Mn2CoGe (F-43m) was studied in LDA (remark: doubtful: it includes the strain energy of another functional's geometry), where its heat of formation equals 0.11 eV atom⁻¹. the zirconium palladium antimonide ZrPdSb (Pnma, orthorhombic) was studied in PBEsol, where its heat of formation equals -0.80 eV atom⁻¹. the cesium gold mercury sulfide CsAuHgS2 (Cmme, orthorhombic) was studied in MACE-MPA-0 (machine-learned potential), where its heat of formation equals -0.54 eV atom⁻¹. Within PET-OMat-S (machine-learned potential), the chromium titanium niobium nitride CrTi2NbN4 (I-4m2, tetragonal) is found to have a heat of formation of -1.21 eV atom⁻¹. HoFe3B2 (P6/mmm) was studied in MACE-MPA-0 (machine-learned potential), where its heat of formation equals -0.37 eV atom⁻¹. the chromium aluminum silicide Cr6AlSi (P4/mmm, tetragonal) was studied in r2SCAN-L (remark: doubtful), where its heat of formation equals -0.10 eV atom⁻¹. Cr6CoAl intermetallic (P4/mmm, tetragonal) was studied in PBEsol (remark: doubtful), where its heat of formation equals 0.08 eV atom⁻¹. Co3PdNi2 intermetallic (Amm2, orthorhombic) was studied in HSE06 (remark: doubtful: it includes the strain energy of another functional's geometry), where its heat of formation equals -0.07 eV atom⁻¹. Sc4Po3Te (Pm-3m, cubic) was studied in PET-MAD-S 1.6 (machine-learned potential), where its heat of formation equals -0.97 eV atom⁻¹. Within MACE-MPA-0 (machine-learned potential), the zirconium niobium chromium nitride ZrNb3CrN5 (R3m, rhombohedral) is found to have a heat of formation of -0.99 eV atom⁻¹. Within HSE06, the yttrium manganese gallium boride Y2Mn2Ga2B (C2/m, monoclinic) (remark: doubtful: it includes the strain energy of another functional's geometry) is found to have a heat of formation of 0.18 eV atom⁻¹. Within SCAN, PdGe3P4 (I-42m, tetragonal) (remark: doubtful: it includes the strain energy of another functional's geometry) is found to have a heat of formation of -0.11 eV atom⁻¹. the magnesium mercury selenide MgHg3Se4 (R3m, rhombohedral) was studied in PBEsol, where its heat of formation equals -0.44 eV atom⁻¹. Mg3Zr4Al intermetallic (P4/mmm, tetragonal) was studied in AM05, where its heat of formation equals 0.01 eV atom⁻¹. Within HSE06, the potassium yttrium bismuth sulfide K2YBiS4 (P2/m, monoclinic) is found to have a heat of formation of -1.45 eV atom⁻¹. Within PBEsol, the titanium cobalt boride TiCo3B2 (P6/mmm, hexagonal) is found to have a heat of formation of -0.53 eV atom⁻¹. Bi4Sb2Se9 (Cm, monoclinic) was studied in PET-OMat-S+D3(BJ) (machine-learned potential), where its heat of formation equals -0.36 eV atom⁻¹. Cu2Ag6In intermetallic (Immm, orthorhombic) was studied in LDA (remark: doubtful: it includes the strain energy of another functional's geometry), where its heat of formation equals 0.07 eV atom⁻¹. Within HSE06+D3(BJ), Sn3SSe3Te2 (P3m1) (remark: doubtful: it includes the strain energy of another functional's geometry) is found to have a heat of formation of -0.31 eV atom⁻¹. Within HSE06, Pb2SbTe2Se (Pm, monoclinic) (remark: doubtful: it includes the strain energy of another functional's geometry) is found to have a heat of formation of -0.17 eV atom⁻¹. Within HSE06, AgInSn intermetallic (F-43m, cubic) is found to have a heat of formation of 0.12 eV atom⁻¹. Nb3Ru5Cu4 intermetallic (Pmmm, orthorhombic) was studied in MACE-MPA-0 (machine-learned potential), where its heat of formation equals -0.07 eV atom⁻¹. LaPtGe2Si (I4mm) was studied in rev-vdW-DF2, where its heat of formation equals -0.73 eV atom⁻¹. the uranium tungsten boride UWB4 (Cmmm, orthorhombic) was studied in r2SCAN (remark: doubtful: the cells may be in different spin or electronic states, so their differences needn't come from the stated change), where its heat of formation equals -0.54 eV atom⁻¹. Within vdW-DF3-opt2, CaAuHg3 intermetallic (I4mm, tetragonal) is found to have a heat of formation of -0.32 eV atom⁻¹. Cu3TeSe3Br (R3m, rhombohedral) was studied in PET-OMat-S (machine-learned potential), where its heat of formation equals -0.18 eV atom⁻¹. Ag4In3 intermetallic (I4mm, tetragonal) was studied in PBEsol, where its heat of formation equals 0.01 eV atom⁻¹. the cesium scandium sulfide CsScS2 (P63/mmc, hexagonal) was studied in r2SCAN, where its heat of formation equals -2.00 eV atom⁻¹. Ti2N2BrI (Pmm2) was studied in rev-vdW-DF2, where its heat of formation equals -1.52 eV atom⁻¹. Within PBEsol, the calcium hafnium iron oxide Ca2HfFeO6 (Fm-3m, cubic) is found to have a heat of formation of -2.71 eV atom⁻¹. LaNi4Ag intermetallic (F-43m, cubic) was studied in r2SCAN, where its heat of formation equals -0.13 eV atom⁻¹. Within PBEsol, LuInCr2O8 (P-3m1) is found to have a heat of formation of -2.11 eV atom⁻¹.